Crystal & Case & Functional & Remark & d_avg of the bonds involved in the stretching mode [Å] \\
\hline
α-cristobalite SiO2(101) with 4.9 single silanols per nm² & band of the symmetric Si-C stretch of CH3 bonded to Si (mixed with the motion of the slab's own bonds; symmetric Si-O stretch of O bonded to two Si; one mode per cell) at the reacting site after the step O-H* + SiMe3(OEt) → O-SiMe2(OEt)* + CH4, 1.6 nm² cell & rev-vdW-DF2 & the product may have lower forms & 1.858 \\